DFT results

With r2SCAN, we obtain for cubic AlIrTaLi [F$\bar{4}$3m, #216] (at 8 GPa) an a-axis lattice constant of 6.050 Å, a mass density of 12.21 g/cc, an avg. NN distance r$_{NN}$ of 2.620 Å, a smallest first-neighbour distance of lithium of 2.620 Å, a longest Li bond length in the first coordination shell of 2.620 Å and a volumetric change of -3.783 %.